Simulation summary

At the HSE06 level, Na2GeN2 (No. 139) (under biaxial strain of -0.75% in the (100) plane) shows a calculated band gap of 1.45 eV. At the MVS level, InAlPSb (No. 160) (-3.6% equibiaxial strain in (0001), other strain components zero) (remark: doubtful: the gap is so narrow that the bands may be crossed or inverted) shows a calculated band gap of 0.12 eV. According to LDA+U, rhombohedral bismuth ferrite (No. 161) (under biaxial strain of -3% in the (0001) plane) has a calculated band gap of 2.05 eV. At the LAK level, Y2ZnIn (No. 123) shows a calculated band gap of 0.00 eV.